## polar orthorhombic (Pca21) Hf0.5Zr0.5O2 with Ba on 3.12% of the cation sites and compensating vacancies on 1.56% of the O sites, (111) film, +2% biaxial strain, Zr16Hf15BaO63 SQS cell, single domain, axis 1 = long axis, axis 3 ∥ P (fluorite reference)
r2SCAN results
remark: not checked against measurements
C11: 248 GPa
C22: 345 GPa
C33: 350 GPa
C23: 103 GPa
C13: 60 GPa
C12: 83 GPa

## hole-induced peroxide defect (self-trapped holes, net charge +2) in amorphous In-Ga-Zn oxide of atomic ratio In:Ga:Zn = 2:1:3, average over VBM sites, EF at the CBM, referenced to the pristine film
HSE06 results
remark: a learned potential made the glass; not checked against measurements, and a related check on crystals missed
charged-state formation energy (q = +2): 2.86 eV